DFT results

Formula  Space group  Theory  Result
UCdRb2Te4  P2/m  r2SCAN+rVV10  magnetic moment at the U site 2.23 μB
Mn2CoS4  Fd-3m  DFT-r2SCAN  magnetic moment at the Co site -2.17 μB; magnetic moment at the Mn site 3.71 μB; magnetic moment at the S site -0.12 μB
Zn6ZrY2  P6/mmm  DFT-r2SCAN  magnetic moment at the Y site 0.03 μB; magnetic moment at the Zr site 0.31 μB
NpO6S  P2_1/c  r2SCAN+U  magnetic moment at the Np site 0.78 μB
CuPt4Co3  P4/mmm  DFT-r2SCAN  magnetic moment at the Cu site 0.04 μB
Tutton salt K2Ni(SeO4)2·6H2O  -  r2SCAN+U  magnetic moment at the Ni site 1.73 μB
NpNiNa2O6  I4/mmm  r2SCAN+U  magnetic moment at the Ni site 1.02 μB; magnetic moment at the Np site 0.11 μB
Ce2Fe17H3  R-3m  DFT-r2SCAN  magnetic moment at the Ce site -0.94 μB
Al5IrCr  P4/mmm  DFT-r2SCAN  magnetic moment at the Cr site 3.26 μB; magnetic moment at the Ir site 0.06 μB
Rb3InPu3S8  R-3m  r2SCAN+rVV10  magnetic moment at the Pu site 4.51 μB
PuMgKCl6  P-31c  r2SCAN+U  magnetic moment at the Pu site 4.72 μB
AuPdRb2O4  Amm2  DFT-r2SCAN  magnetic moment at the Pd site 0.33 μB; magnetic moment at the Au site 0.06 μB
Ga2Co6Hf3  Im-3m  DFT-r2SCAN  magnetic moment at the Hf site -0.14 μB; magnetic moment at the Co site 1.22 μB
NaPu(PO4)2  C2/m  r2SCAN+U  magnetic moment at the Pu site 2.84 μB
Ni3Co2Fe5  C2/m  DFT-r2SCAN  magnetic moment at the Co site 1.94 μB
FeNi2BiO6  R3  r2SCAN+U  magnetic moment at the Fe site 3.96 μB